First-principles data

crystal	symmetry	system	theory	remark	result
MgB2GeO6	R-3	+3% biaxial strain in the (11-20) plane	MACE-MPA-0 (machine-learned potential)	-	energy difference ΔE with respect to the unstrained lattice 15.55 meV per atom; mean in-plane stress (negative in compression) 8.483 GPa
ruthenium diselenide (RuSe₂)	C2/m, monoclinic	under +1.2% shear between [001] and [010]	r2SCAN+D3(BJ)	-	energy difference ΔE with respect to the unstrained lattice 0.651 meV per atom; shear stress 0.855 GPa
GaAlSeS	P3m1	-3% biaxial strain in the (0001) plane	rev-vdW-DF2	-	energy difference ΔE with respect to the unstrained lattice 16.99 meV per atom; mean in-plane stress (negative in compression) -3.952 GPa
GaAl4N5	Immm	+1.5% uniaxial strain along [010]	GGA-PBEsol	-	energy difference ΔE with respect to the unstrained lattice 1.808 meV per atom; σ_uniaxial (tensile > 0) 4.544 GPa
ordered ZnS₀.₅Te₀.₅	P3m1, trigonal	+2% [112̄0] uniaxial strain	GGA-PBEsol	-	energy difference ΔE with respect to the unstrained lattice 2.091 meV per atom; σ_uniaxial (tensile > 0) 1.415 GPa
Ta5Cr	C2/m	+2% uniaxial strain along [001], other dimensions held	PET-OMat-S (machine-learned potential)	-	energy difference ΔE with respect to the unstrained lattice 5.147 meV per atom; σ_uniaxial (tensile > 0) 4.743 GPa
ordered AgInSe₀.₅S₁.₅	C2, monoclinic	(001) plane strained biaxially by +1.5%	r²SCAN	-	energy difference ΔE with respect to the unstrained lattice 2.008 meV per atom; mean in-plane stress (negative in compression) 0.849 GPa
D019 WCo3	P63/mmc	-2% uniaxial strain along [0001]	EAM (force field)	-	energy difference ΔE with respect to the unstrained lattice 4.658 meV per atom; σ_uniaxial (tensile > 0) -6.200 GPa
ordered Cs₀.₅Rb₀.₅LaO₂	P6̄m2, hexagonal	ε_biax = +3% in the (0001) plane, all other strains zero	r2SCAN+D3(BJ)	-	energy difference ΔE with respect to the unstrained lattice 23.16 meV per atom; mean in-plane stress (negative in compression) 5.771 GPa
ordered Ga₀.₅Al₀.₅N	Pmmn, orthorhombic	(100) plane strained biaxially by -1%	PET-OMat-S+D3(BJ) (machine-learned potential)	-	energy difference ΔE with respect to the unstrained lattice 3.455 meV per atom; mean in-plane stress (negative in compression) -6.307 GPa
K₃Sc₃Se₂STe₃	Cm, monoclinic	-0.8% [100] uniaxial strain	GGA-PBEsol	-	energy difference ΔE with respect to the unstrained lattice 0.332 meV per atom; σ_uniaxial (tensile > 0) -0.482 GPa
zinc-blende magnesium selenide	F4̄3m, cubic	(001) plane strained biaxially by -0.8%	r²SCAN	-	energy difference ΔE with respect to the unstrained lattice 0.528 meV per atom; mean in-plane stress (negative in compression) -0.397 GPa
CuSi2P3	Imm2	-2% biaxial strain in the (100) plane	PET-OMAD-S (machine-learned potential)	-	energy difference ΔE with respect to the unstrained lattice 7.399 meV per atom; mean in-plane stress (negative in compression) -3.385 GPa
PbSnS₂	R3̄m, rhombohedral	(0001) plane strained biaxially by +0.5%	CHGNet 0.3.0 (machine-learned potential)	-	energy difference ΔE with respect to the unstrained lattice 0.077 meV per atom; mean in-plane stress (negative in compression) 0.096 GPa
β-Sn	I41/amd	+1% uniaxial strain along [100]	SevenNet-l3i5 (machine-learned potential)	-	energy difference ΔE with respect to the unstrained lattice 0.429 meV per atom; σ_uniaxial (tensile > 0) 0.481 GPa
rutile-type silica	-	under uniaxial strain of -3% in the [100] direction, other dimensions fixed	GGA-PBEsol	-	energy difference ΔE with respect to the unstrained lattice 9.932 meV per atom; σ_uniaxial (tensile > 0) -13.63 GPa
HfSnO₄	C2/c, monoclinic	(100) plane strained biaxially by +0.75%	MACE-MPA-0 (machine-learned potential)	-	energy difference ΔE with respect to the unstrained lattice 1.439 meV per atom; mean in-plane stress (negative in compression) 2.633 GPa
ordered Mg₀.₇₅Zn₀.₂₅O	P6̄m2, hexagonal	(0001) plane strained biaxially by +0.75%	GGA-PBEsol	-	energy difference ΔE with respect to the unstrained lattice 0.748 meV per atom; mean in-plane stress (negative in compression) 1.781 GPa
Ga₂TaAsO₈	Cmmm, orthorhombic	ε_biax = -3.6% in the (010) plane, all other strains zero	LDA	-	energy difference ΔE with respect to the unstrained lattice 65.08 meV per atom; mean in-plane stress (negative in compression) -30.69 GPa
PdNi2AgSn2	Cmmm	+2.4% biaxial strain in the (100) plane, other dimensions held	PET-OMat-S (machine-learned potential)	-	energy difference ΔE with respect to the unstrained lattice 14.62 meV per atom; mean in-plane stress (negative in compression) 5.052 GPa
wurtzite AlN	P63mc	+2% uniaxial strain along [0001], other dimensions held	PET-OMAD-S (machine-learned potential)	-	energy difference ΔE with respect to the unstrained lattice 4.630 meV per atom; σ_uniaxial (tensile > 0) 7.067 GPa
RbMgAgTe₂	I4̄m2, tetragonal	+1% [001] uniaxial strain	SCAN	-	energy difference ΔE with respect to the unstrained lattice 0.249 meV per atom; σ_uniaxial (tensile > 0) 0.318 GPa
Ag₂SiSe₃	P2₁/c, monoclinic	-2.4% [010] uniaxial strain	r²SCAN	-	energy difference ΔE with respect to the unstrained lattice 1.777 meV per atom; σ_uniaxial (tensile > 0) -0.969 GPa
InGaAlN₃	P3m1, trigonal	(112̄0) plane strained biaxially by -3%	SCAN+rVV10	-	energy difference ΔE with respect to the unstrained lattice 27.30 meV per atom; mean in-plane stress (negative in compression) -11.57 GPa
YInSc₂Al₂N₆	Cm, monoclinic	under +1.5% shear between [001] and [010]	GGA-PBEsol	-	energy difference ΔE with respect to the unstrained lattice 1.230 meV per atom; shear stress 2.385 GPa
TeSe₂	C2, monoclinic	+1.6% [010] uniaxial strain	optPBE-vdW	doubtful: it relaxed to a cell whose proportions differ from the given one's by over 8%	energy difference ΔE with respect to the unstrained lattice 0.314 meV per atom; σ_uniaxial (tensile > 0) 0.240 GPa
Mg3BN3	P63/mmc	+1% biaxial strain in the (11-20) plane, other dimensions held	r²SCAN	-	energy difference ΔE with respect to the unstrained lattice 1.809 meV per atom; mean in-plane stress (negative in compression) 2.559 GPa
GaPOS₃	P1, triclinic	+2.4% [001] uniaxial strain	r²SCAN	-	energy difference ΔE with respect to the unstrained lattice 1.246 meV per atom; σ_uniaxial (tensile > 0) 0.805 GPa
cinnabar (HgS)	P3221	+0.8% biaxial strain in the (11-20) plane	r2SCAN+D3(BJ)	-	energy difference ΔE with respect to the unstrained lattice 0.477 meV per atom; mean in-plane stress (negative in compression) 0.396 GPa
ordered AgAlS₀.₅Se₁.₅	C2, monoclinic	+2.4% [100] uniaxial strain	GGA-PBEsol	-	energy difference ΔE with respect to the unstrained lattice 1.868 meV per atom; σ_uniaxial (tensile > 0) 1.109 GPa
Na₃In₂GaO₆	P3̄1m, trigonal	+2% [0001] uniaxial strain	MACE-MPA-0 (machine-learned potential)	-	energy difference ΔE with respect to the unstrained lattice 2.908 meV per atom; σ_uniaxial (tensile > 0) 3.676 GPa
barium orthogermanate (Ba₂GeO₄)	I4/mmm, tetragonal	+2% [001] uniaxial strain	r²SCAN	-	energy difference ΔE with respect to the unstrained lattice 2.274 meV per atom; σ_uniaxial (tensile > 0) 2.356 GPa